Al in place of Zr paired with a vacancy of O at the 180° domain wall on (010) in polar orthorhombic (Pca21) ZrO2, with the tetragonal pattern kept and the polar layers in register, charge +1, defect at (0, 0, 0) and (0.25, -0.25, -0.25) of the non-polar parent's cell, 3-fold O site, one defect per 54 Å² of wall, wall moving with oxygen staying in its cation tetrahedron | HSE06 on r²SCAN+rVV10 geometries (remark: not checked against measurements) | barrier for the same area of wall without the defect 0.041 eV
O-site N dopant at a head-to-tail 90° domain wall on the (101) plane of tetragonal PbTiO3, defect of charge -1 located at (0, 0.5, 0.5) in the paraelectric parent cell, one per 89 Å² of wall area | r²SCAN on r²SCAN+rVV10 geometries (remark: not checked against measurements; a lower bound) | barrier for the same area of wall without the defect 0.047 eV